{"formula": "In2GaAlO6", "sg": "P-6m2", "case": "at 4 GPa", "xc": "SevenNet-l3i5 (machine-learned potential)", "lowest zone-center optical phonon frequency (negative if imaginary) [1/cm]": 86.86}